Simulation summary

chlorinated m-HfO₂(1̄11) (2.3 terminal Cl/nm², 6.9 bridging Cl/nm²), aniline adsorbed, surface cell area 1.31 nm², p = 10 Pa by transition-state theory on HSE06-D3(BJ)//r²SCAN+rVV10 (remark: not checked against measurements; includes the strain of a crowded layer) → log10(equilibrium coverage) of the molecularly adsorbed species at 250 °C, as a fraction of sites and with reactions neglected -6.6